Simulation summary

With PBEsol0, we obtain for Ba₃IrO₆ (space group C2/m, No. 12) a max. atomic spin moment m_s of 1.709 μB.

With PBEsol, we obtain for Sr₂CrNbO₆ (space group C2/m, No. 12) (spins alternating (010) planes) a max. atomic spin moment m_s of 2.512 μB and a total energy with respect to the ferromagnetically initialized calculation of -86.18 meV per Cr atom.

Calculations on K₂NiCl₅ (space group I4mm, No. 107) (on the lattice of Rb2NiCl5) with LDA yield a max. atomic spin moment m_s of 0.602 μB.

Calculations on Pd₂CrTe₄ (space group C2/m, No. 12) (spins 90° spiral) with HSE06 yield a max. atomic spin moment m_s of 3.309 μB.

With vdW-DF2, we obtain for La₂Mn₂O₅ (space group Pbam, No. 55) (+4.5% shear strain between [001] and [010]) a max. atomic spin moment m_s of 3.355 μB.

With BLYP, we obtain for MnReIr₈ (space group P4/m, No. 83) (spins 120° spiral) a max. atomic spin moment m_s of 3.081 μB.

Calculations on Cs₂FeBrF₆ (space group I4/mmm, No. 139) (-2.4% uniaxial strain along [110]) with r2SCAN yield a max. atomic spin moment m_s of 4.216 μB, an elastic strain energy of 2.209 meV atom⁻¹ and a uniaxial stress (+ tensile, − compressive) of -1.237 GPa.

With PBEsol, we obtain for BaCeCo₂O₆ (space group P4/mmm, No. 123) (at 4 GPa) (remark: doubtful) a max. atomic spin moment m_s of 0.916 μB.

Calculations on CoCrH₆ (space group R3̄, No. 148) with HSE06 yield a max. atomic spin moment m_s of 3.105 μB and a median energy of optical transitions of 3.845 eV.

Calculations on Ba3Ti2MnO9 (space group P63/mmc) with PBE+U yield a max. atomic spin moment m_s of 3.140 μB.

With BEEF-vdW, we obtain for RaMnSeO₆ (space group P312, No. 149) (at 6 GPa) a max. atomic spin moment m_s of 2.672 μB.

With HSEsol, we obtain for barium ferroniobate (space group P4/mmm, No. 123) (started as Cm) a max. atomic spin moment m_s of 4.226 μB.